Simulation summary

DFT-r2SCAN run on hexagonal NiSe, point defect Ni_Se (q = 0), 32-atom simulation cell, Ni-rich chemical potentials finished: defect formation energy = 1.00 eV
PBE0@PBE run on GaCsS₂-mC16 (C2/c) finished: calculated largest spacing between adjacent energy levels near the Fermi level = 4.783 eV, calculated electronic gap between occupied and empty levels = 4.783 eV
DFT (LDA) run on ordered Cd₀.₅Zn₀.₅Ga₂O₄ (F-43m) finished: volume = 10.7 Å³/atom
DFT-PBEsol run on (100)-oriented HfCo₂Si₂ surface (I4/mmm), 3.7 Å thick film finished: WF = 4.74 eV
DFT-PBEsol run on (001)-oriented CrB-type NiB surface, 10.4 Å thick film finished: WF = 5.29 eV
DFT-PBE run on Mg5ZnO6 (P31m) finished: lattice parameter a = 5.719 Å, unit-cell edge length c = 5.165 Å, ρ = 3.211 g cm⁻³, average nearest-neighbour interatomic distance = 1.988 Å, shortest interatomic distance = 1.983 Å
vdW-DF-cx run on WN, (11-20) film, about 7 Å thick, with Mo for the outermost W finished: WF = 4.17 eV
RPBE run on (11-20)-oriented WC-type MoP surface, 11.3 Å thick film finished: density of states within about 0.2 eV of the Fermi energy = 0.707 states/eV per atom
DFT-HSE06 run on Al₃As₂Sb (I-4m2) finished: calculated band-gap energy = 1.86 eV
DFT-PBE run on CsCl-type RbI (Pm-3m), Se substituting for I, 1 in 16 finished: M_tot per cell = 1 μ_B, max. atomic spin moment ms = 0.318 μ_B
DFT-PBE run on L10 CuAu (P4/mmm) finished: density of states within about 0.2 eV of the Fermi energy = 0.296 states/eV per atom, average vF = 9.385 10⁵ m/s
DFT-r2SCAN run on Li₂GeSeS₂ (Cc) finished: calculated band-gap energy = 2.28 eV